## LaY3Lu2N6 (C2)
HSE06 results
remark: doubtful: it includes the strain energy of another functional's geometry
energy of mixing from LaY5N6 and LaLu5N6 in the C2/m structure: 2.497 meV/atom